Calculated properties

[rev-vdW-DF2] WCl6 adsorbed on bare NiAl(110), coverage 1.08 per nm², intact (remark: partly dissociated, with a bond stretched by over 18%; at best metastable, as a reacted form is lower in r2SCAN+rVV10): shortest bond from adsorbate W to surface Ni = 2.45 Å